crystal  symmetry  case  method  distance from the B atom to its nearest neighbour, La (charge -3) [Å]  displacement of the B atom from the lattice site (charge -3) [Å]
hexagonal La2O3  P-3m1, no. 164  B-for-O substitution, Wyckoff 1a site, coordinated by 6 La and 6 O, mean neighbour distance 2.94 Å  r²SCAN  2.70  0.00